Formula	Symmetry	System	Method	Remark	Result
monoclinic Zr3H5	No. 12	-	r2SCAN	-	atomic volume 10.2 Å³/atom
Ba6PdBi2	P-62m	-	r2SCAN+rVV10	-	ΔEf -0.74 eV atom⁻¹
hexagonal CO2BCl3	No. 194	-	r2SCAN+rVV10	-	ΔEf -1.24 eV atom⁻¹
monoclinic Bi17RhMg18BaNa17	No. 8	(001) facet	r2SCAN	on the Na8Ba side of (001), next to Rh	dissociative adsorption barrier of gas-phase CH4 (r2SCAN) 0.60 eV; kinetic barrier to dissociation of surface-bound CH4 with the r2SCAN meta-GGA 0.72 eV; DFT-r2SCAN transition-state energy for bond cleavage in CH4 0.60 eV
EuZnIn12Se7S7	P1	-	r2SCAN+rVV10	-	ΔEf -0.67 eV atom⁻¹
trigonal AlMg12Sc5	No. 157	-	r2SCAN	-	atomic volume 22.8 Å³/atom
triclinic Ir4Sr5NaO18	No. 1	-	r2SCAN	-	crystal density 6.23 g/cc; cohesive energy Ec 4.93 eV atom⁻¹
Ti2VCN2	I4/mmm	-	r2SCAN	-	calculated bandgap 0.00 eV